formula	symmetry	functional	mean atomic volume [Å³ per atom]
orthorhombic Au1 Sb1 Sn8	C222	PET-OMAD-S (machine-learned potential)	27